crystal; symmetry; method; shear elastic modulus [GPa]; Young's modulus [GPa]; lab value
BaScHfAsSe3; Pnma; r2SCAN; 37; 93; -
InAl3Te6; P32; r²SCAN+rVV10; 17; 43; -
Bi2OF4; Cmcm; r2SCAN; 28; 76; -
CsTb7Ni4Cu12Si14Sb2; P4/mmm; r2SCAN; 56; 138; -
CsSrRu3RhAs4; Pmm2; r2SCAN; 30; 77; -
NaAlSiSe4; I-4; r2SCAN; 13; 33; -
Mg3Pt5Be intermetallic; P-62m; r2SCAN; 45; 123; -
Li2MgHfZrN4; P2/c; r2SCAN; 129; 307; -
Al38VN39 (aluminum vanadium nitride); P31m; r2SCAN; 128; 320; -
Sr2Si5N8; Pnma; r²SCAN+rVV10; 103; 256; -
V2Mo3O12 (vanadium molybdenum oxide); C2/c; r²SCAN+U; 27; 69; -
Hf2Zr4SiBr12; P-1; r²SCAN+rVV10; 22; 54; -
Zr3Ti3BBi2; P-62m; r2SCAN; 74; 184; -
RbCrTe2 (rubidium chromium telluride); R-3m; r²SCAN+rVV10; 23; 58; -
Nb29Se6S4; C2/m; r2SCAN; 35; 94; -
Cu3Ga2IrO6 (copper gallium iridium oxide); C2/m; r2SCAN; 58; 157; -
Ba3Nb2O7 (barium niobium oxide); I4/mmm; r2SCAN; 70; 180; -
BaGa2Te4 (barium gallium telluride); P422; r²SCAN+rVV10; 16; 39; -
Ru3Ga intermetallic; C2/m; r2SCAN; 130; 335; -
Fe5AlSi4 (iron aluminum silicide); P4/mmm; r2SCAN; 158; 393; -
AcScS3 (actinium scandium sulfide); Pnma; r²SCAN+rVV10; 39; 100; -
TaMnGe (tantalum manganese germanide); P-62m; r2SCAN; 94; 236; -
YBi7S12 (yttrium bismuth sulfide); P21/m; r²SCAN+rVV10; 22; 56; -
Pd11Ag24Te (palladium silver telluride); Cm; r2SCAN; 35; 96; -
MgSb2S4; Pnma; r2SCAN; 20; 48; -
orthorhombic perovskite LaVO3; -; r2SCAN; 86; 223; -
GeO2; Cm; r2SCAN; 118; 292; "GeO2 (amorphous, vitreous): Young's modulus = 45 GPa (77 K); GeO2 (tetragonal, P42/mnm): shear modulus = 150 GPa (isotropic average)"
PbBe4TiO7 (lead beryllium titanium oxide); P63mc; r2SCAN; 129; 321; -
Cs2MgS3 (cesium magnesium sulfide); P-1; PBEsol; 6; 15; -
CaO (calcium oxide); P63/mmc; r2SCAN; 69; 173; "CaO (Fm-3m): Young's modulus = 200 GPa (ceramic); CaO (lime, Fm-3m): shear modulus = 80.59 GPa (298 K)"
BaTeO3; P21/m; r2SCAN; 23; 60; -
Pr2CoRu3Si4 (praseodymium cobalt ruthenium silicide); P-4m2; r2SCAN; 88; 218; -